Simulation summary

Mg3Cd3SeTe5 (space group P3m1) was studied in MACE-MPA-0 (machine-learned potential), where its ΔE_f equals -0.73 eV/atom.

BiSr₃NaO₆ (space group #167) was studied in PBE, where its ΔE_f equals -2.11 eV/atom.

Within r2SCAN, rosiaite-type CaSb₂O₆ is found to have a ΔE_f of -2.07 eV/atom.

Experimentally, CaSiO3 (P-1) has a formation enthalpy of -1630 kJ/mol (wollastonite, 298 K). Within LDA, wollastonite (CaSiO₃) (space group #2) (remark: doubtful: it includes the strain energy of another functional's geometry) is found to have a ΔE_f of -3.38 eV/atom.